Calculated properties

crystal & space group & system & theory & result \\
\hline
AlNiCoRh & I4̄m2, #119 & neutral Ni antisite on the Al site (Ni_{Al}), 32-atom cell & r²SCAN+rVV10 & mean density of states in a window of roughly ±0.4 eV centred on E_F 0.774 states/eV per atom; spin polarization P close to the Fermi level -59.78 %; maximum local spin moment 1.910 Bohr magnetons \\
GaZn₂Rh & P2₁/m, #11 & - & DFT-r2SCAN & mean density of states in a window of roughly ±0.2 eV centred on E_F 0.353 states/eV per atom \\
MgFr₂S₂ & Ibam, #72 & neutral interstitial Mg (Mgᵢ), 30-atom cell & DFT-HSE06 & calculated maximum bandgap in the neighbourhood of the Fermi energy 1.721 eV; calculated highest occupied to lowest unoccupied eigenvalue gap 1.514 eV \\
Co₃U₂Si & P6₃/mmc, #194 & - & PET-OMat-S (machine-learned potential) & mean atomic volume 14.1 Å³ per atom \\
AuFeSb₄(110) surface & P2/m, #10 & 12.5 Å film & DFT-r2SCAN & E_surf 0.56 J/m^2 \\
V2CuGa & P21/m & (010) surface, 9.4 Å film & DFT-r2SCAN & ⟨d_NN⟩ 2.481 angstrom; film thickness (nucleus to nucleus) 7.948 angstrom; closest atom–atom distance 2.425 angstrom \\
AlSc₄YN₆ & P2/m, #10 & neutral Al antisite on the Sc site (Al_{Sc}) (site 2 of 2), 24-atom cell & DFT-r2SCAN & calculated maximum bandgap in the neighbourhood of the Fermi energy 0.980 eV; calculated highest occupied to lowest unoccupied eigenvalue gap 0.980 eV \\
Ga₂Ta₃Zr(110) surface & Fmm2, #42 & 6.7 Å film & PET-OMAD-S (machine-learned potential) & E_surf 2.22 J/m^2 \\
FrCuCl3 & C2/c & neutral Fr vacancy, 30-atom cell & DFT-r2SCAN & mean outward relaxation of the nearest neighbours around the defect 0.052 angstrom; largest displacement of a host atom 0.249 angstrom \\
Pt₃HfS₈ & C2/m, #12 & two-dimensional (2D) nanosheet, 1 layer & MACE-MPA-0+D3(BJ) (machine-learned potential) & cleavage energy E_cl 0.60 J/m^2 \\
Ti4Ru & R-3m & (11-20) surface, 6.6 Å film & vdW-DF-cx & WF 4.41 eV \\
InFe₂Nb(110) surface & Fm3̄m, #225 & 8.6 Å film & HISS & total magnetic moment per atom 1.18 μB per atom \\